r2SCAN meta-GGA gives Li5BeVSiO8 (space group P-42m) a mean atomic volume of 9.4 Å^3/atom.